Simulation summary

formula & system & theory & remark & result \\
\hline
a-BN (sp²) & reaction B-N + H2S → B-SH + H-N of one molecule with one B-N bond, for one representative 1.51 Å B–N bond, attacked B coordinated by 3 N, leaving N by 3 B, at 102° and 125° to the breaking bond & r2SCAN+rVV10 & the glass is a bond-switching model & zero-point contribution to the precursor-state energy (referenced to the gas-phase molecule and pristine glass) 0.10 eV \\
amorphous SrTiO₃ network & reaction Ti-O + H2 → Ti-H + H-O of one molecule with one Ti-O bond, at one 1.84 Å bond picked for a low product, with the attacked Ti bonded to 5 O, and the leaving O to 1 Ti and 4 Sr at angles of 89°, 95°, 105° and 159° to the bond & r2SCAN+rVV10 & a learned potential made the glass; other bonds change too & zero-point contribution to the precursor-state energy (referenced to the gas-phase molecule and pristine glass) 0.18 eV \\
silicon-rich hydrogenated amorphous silicon nitride (SiN:H) with 13% H (modelled as Si52N56H16) & reaction Si-N + HBr → Si-Br + H-N of one molecule with one Si-N bond, at one 1.74 Å bond picked for a low transition state and for a low product, with the attacked Si bonded to 2 N and 2 Si, and the leaving N to 1 H and 2 Si at angles of 113° and 138° to the bond & r2SCAN+rVV10 & the glass is a bond-switching model & zero-point contribution to the precursor-state energy (referenced to the gas-phase molecule and pristine glass) 0.03 eV \\
amorphous HfSiO₄ network & reaction Si-O + CH3OH → Si-OCH3 + H-O of one molecule with one Si-O bond, at one 1.62 Å bond of the attacked SiO4 unit, selected for low transition-state energy, the leaving O bound to 1 Si and 2 Hf at 93° and 171° from the bond & r2SCAN+rVV10 & a learned potential made the glass; other bonds change too & zero-point contribution to the precursor-state energy (referenced to the gas-phase molecule and pristine glass) 0.13 eV \\
densified amorphous SiO2 & reaction Si-O + NH3 → Si-NH2 + H-O of one molecule with one Si-O bond, at one 1.61 Å bond picked as typical, with the attacked Si bonded to 4 O, and the leaving O to 2 Si at an angle of 148° to the bond & r2SCAN+rVV10 & the glass is a bond-switching model & zero-point contribution to the precursor-state energy (referenced to the gas-phase molecule and pristine glass) 0.07 eV \\
amorphous GeO₂ network & reaction Ge-O + NH3 → Ge-NH2 + H-O of one molecule with one Ge-O bond, attack at the Ge of one GeO4 unit, 1.77 Å bond taken as typical, leaving O shared by 2 Ge with a bridging angle of 113° & r2SCAN+rVV10 & a learned potential made the glass; other bonds change too & zero-point contribution to the precursor-state energy (referenced to the gas-phase molecule and pristine glass) 0.14 eV \\
amorphous MgSiO₃ network & reaction Mg-O + H2 → Mg-H + H-O of one molecule with one Mg-O bond, one representative bond of length 2.03 Å between the attacked Mg (bound to 5 O) and the departing O (bound to 1 Si and 2 Mg, at 121° and 124° to the bond) & r2SCAN+rVV10 & a learned potential made the glass & zero-point contribution to the precursor-state energy (referenced to the gas-phase molecule and pristine glass) 0.18 eV \\
amorphous Y₂Si₂O₇ network & reaction Y-O + NH3 → Y-NH2 + H-O of one molecule with one Y-O bond, at one typical 2.3 Å bond of the attacked YO7 unit, leaving-group O attached to 1 Si and 3 Y, its other bonds at 98°, 105° and 129° to this one & r2SCAN+rVV10 & a learned potential made the glass & zero-point contribution to the precursor-state energy (referenced to the gas-phase molecule and pristine glass) 0.14 eV \\
amorphous Si4O5N2 & reaction Si-N + HBr → Si-Br + H-N of one molecule with one Si-N bond, at one 1.73 Å bond picked as typical, with the attacked Si bonded to 2 O and 2 N, and the leaving N to 3 Si at angles of 123° and 125° to the bond & r2SCAN+rVV10 & a learned potential made the glass & zero-point contribution to the precursor-state energy (referenced to the gas-phase molecule and pristine glass) 0.07 eV \\
borophosphosilicate glass with three B and two P to 14 Si (modelled as Si28B6P4O75) & reaction P-O + CH3OH → P-OCH3 + H-O of one molecule with one P-O bond, at one 1.57 Å bond picked for a low product, with the attacked P bonded to 4 O, and the leaving O to 1 P and 1 Si at an angle of 151° to the bond & r2SCAN+rVV10 & the glass is a bond-switching model & zero-point contribution to the precursor-state energy (referenced to the gas-phase molecule and pristine glass) 0.08 eV; ZPE correction to ΔE_rxn (relative to the separated gas molecule and glass) 0.08 eV \\
amorphous Hf₂Si₂O₅N₂ network & reaction Hf-N + H2 → Hf-H + H-N of one molecule with one Hf-N bond, one typical bond, r(Hf–N) = 2.22 Å, CN(attacked Hf) = 3 O + 4 N, CN(leaving N) = 4 Hf, θ at N = 94°, 112°, 113° relative to the bond & r2SCAN+rVV10 & a learned potential made the glass; includes a lasting rearrangement of the glass & zero-point contribution to the precursor-state energy (referenced to the gas-phase molecule and pristine glass) 0.09 eV \\
amorphous As2Se3 & reaction As-Se + H2 → As-H + H-Se of one molecule with one As-Se bond, at one 2.45 Å bond picked as typical, with the attacked As bonded to 3 Se, and the leaving Se to 2 As at an angle of 85° to the bond & r2SCAN+rVV10 & a learned potential made the glass & zero-point contribution to the precursor-state energy (referenced to the gas-phase molecule and pristine glass) 0.12 eV; zero-point energy (ZPE) contribution to the transition state energy, referenced to the isolated molecule and the empty glass 0.07 eV; ZPE correction to ΔE_rxn (relative to the separated gas molecule and glass) 0.14 eV \\